Crystal, System, Functional, Remark, Result
H-terminated Si0.5Ge0.5(100)-(2×1) (one H per dimer atom), "surface Si atom (bonded to H, Si and Ge, and to F of the adsorbate; level with the adsorbate-free surface's top heavy atom) beside reacted SF4 (split into F3S (on Ge) and F (on Si)), adsorption density 0.82 nm⁻²", r2SCAN on r2SCAN+rVV10 geometries, one random arrangement of the alloy; other products may be lower, "Q_Bader of Si (ground state) 1.54 e; Q_Bader of Si (final state, incl. core-hole charge) 0.72 e"
amorphous In-Ga-Zn oxide (In:Ga:Zn = 5:1:3), "Zn atom (bonded to 4 O at 1.94 to 2.06 Å), defect-free, quenched sample 6", r2SCAN with semicore states, such values missed their lab check; a learned potential made the glass, electric quadrupole interaction constant C_Q(⁶⁷Zn) 19.6 MHz
"slab model of the monoclinic Hf0.5Zr0.5O2 (011) surface (P21/c, free-standing, 8 cation layers)", "1 HCl adsorbed on each side of the slab per 38 Å² cell, alternating Hf and Zr cation planes", one-shot HSE06 on r2SCAN+rVV10 orbitals and geometries, not checked against measurements; sensitive to the arrangement of H; the k-mesh can miss a band edge, bulk-referenced EA on the higher-vacuum-level side of the slab 3.32 eV; depth of the bulk conduction band minimum below vacuum on the lower-vacuum-level side 3.23 eV
α-cristobalite SiO2(101) with 2.4 OSiMe3 and 2.4 OH per nm², "Nb atom (bonded to 5 Cl, and to O of the surface) of intact adsorbed NbCl5, coverage 0.61 per nm²", PBEsol ΔSCF on r2SCAN+rVV10 geometries, "not checked against measurements; one of several forms of this termination; less sure, as electrons probably drifted into a level that the hole pulls down; less sure for a transition metal in a compound", "Nb 3d5/2 XPS peak shift in binding energy, referenced to Nb with 5 bonded Cl neighbours in NbCl5 vapour -1.79 eV"